Calculated properties

Within r²SCAN, Zn3Fe13 (Amm2) is found to have a largest atom-resolved magnetic moment of 2.87 Bohr magnetons, a net magnetization of 2.06 T, a magnitude of the spin polarisation P at the Fermi energy of 49 % and an energy of the lowest non-ferromagnetic order relative to the ferromagnetic state of 88 meV per magnetic atom. ordered Ga0.5Al0.5P (P-4m2) was studied in r²SCAN, where its phonon thermal conductivity κph in the direction where it is highest, from the Boltzmann equation with r2SCAN at 300 K equals 57.20 W/m·K and its κL(isotopically pure)/κL(natural) − 1 (r2SCAN, 300 K) equals 2.82 %. Within r²SCAN, SrCa3Si2 (P21/m) is found to have a magnetic moment of 0.0 μ_B/atom. Rb2VO3 (Cmce) was studied in r²SCAN+U, where its lowest optical phonon frequency equals 40 cm^-1. TaZrB4 (P6/mmm) was studied in r²SCAN, where its ratio of the two largest principal plasma energies (smaller/larger) equals 1, its flat-surface solar absorptance equals 34 %, its visible light transmission (VLT) at 10 nm film thickness equals 30 %, its −ε′/ε″ (633 nm) equals 0.42, its reflectance R at λ = 633 nm equals 59 % and its polarization-dependent reflectance difference (633 nm) equals 3 points. Within Ziman's formula (on r²SCAN's electron-phonon coupling, with PBEsol's spin-orbit correction), PbYb (P4/mmm) is found to have a r2SCAN phonon-limited temperature coefficient of resistivity α at 300 K with any correction for spin-orbit coupling of 0.338 % per K. CuGe12Si16P3 (P1) was studied in r²SCAN, of the electrons alone, at long wavelengths, where its linear birefringence equals 0.085 and its refractive index equals 3.861. a (110)-oriented Ca2GeO4 surface (Cmc21) was studied in r²SCAN, where its specific surface energy equals 0.8 J m-2. Bi2Cs5 (Ibam) was studied in r²SCAN, where its atomic volume equals 57 Å³ per atom. Within r²SCAN, half-Heusler NiYSb is found to have a λ (r2SCAN, 0.1 holes/atom) of 0.21, an ω_log (r2SCAN, 0.1 holes/atom) of 16.8 meV, a Tc (anisotropic, r2SCAN, 0.1 holes/atom) of 0.0 K and a r2SCAN Tc for p-type doping of 0.1 holes per atom of 0.0 K. Within r²SCAN, IrHf2N2 (I4/mmm) is found to have an atomic volume of 12 Å³ per atom. Within Boltzmann equation in the hybrid HSE06, with Zr's mass set to 178.5, Zr3Al3N (Fd-3m) (temperature: 300, mass of: Zr, mass: 178.5) is found to have a mean relative phonon linewidth at 300 K (BTE, HSE06, one element's mass changed) of 0.62 %, a coherence fraction κC/κL at 300 K (HSE06 phonon BTE, one element's mass changed) of 3.07 %, a four-phonon scattering fraction for heat-carrying phonons at 300 K (BTE, HSE06, one element's mass changed) of 2.5 % and a MFP above which phonons carry half of the heat at 300 K (HSE06 Boltzmann transport, mass of one element altered) of 66.5 nm.